amorphous SiO2 with 4.1 OH per nm², Mo atom (in a molecule with no bond to the surface; bonded to 4 N) of intact adsorbed Mo(NMe2)4, coverage 0.69 per nm² / HSE06 ΔSCF on r2SCAN+rVV10 geometries (remark: its lab check passed, but had no case like this; one small patch, and a learned potential made the glass; the surface is metastable, as it has a lower form; its calibration, in a metal, may not carry over; at best metastable, as a reacted form is lower; less sure for a transition metal in a compound) / Mo 3d5/2 core ionization energy (relative to the vacuum level of the surface with no adsorbate, calibrated using one experimental peak) 234.71 eV
InGaZnO4 (indium gallium zinc oxide) (space group P2/m, #10), complex of the H interstitial and a Zn-on-Ga antisite defect, 0 charge state, Ga and Zn arranged in ordered rows / DFT (r2SCAN) / Zn Bader charge (one atom, 1.0 Å from the defect center) 1.33 e / O Bader charge (one atom, 1.3 Å from the defect center) -1.31 e / O Bader charge (one atom, 1.7 Å from the defect center) -1.30 e / mean Bader charge per atom for 2 O atoms lying 2.6 Å from the defect center -1.29 e / O Bader charge (one atom, 2.7 Å from the defect center) -1.30 e / mean Bader charge per atom for 2 Zn atoms lying 2.8 Å from the defect center 1.33 e